DFT results

Calculations on the reaction O-H* + HfCl4 → O-HfCl3* + HCl at a full inhibitor layer of imidazole (bound by imidazole + OH* → C3H3N2* + H2O; 3.3 per nm²) on a-HfO$_2$ with a surface OH coverage of 6.7 per nm² (1.19 nm² surface unit cell) with optB88-vdW//r2SCAN+rVV10 (remark: not checked against measurements; an unconfirmed saddle; one patch of a glass that a learned potential made) yield a transition-state energy relative to the separated reactants of -0.92 eV, an activation barrier relative to the adsorbed state of 1.29 eV and an increase in TS energy caused by the inhibitor, relative to the uninhibited surface, each at its best site of 0.57 eV.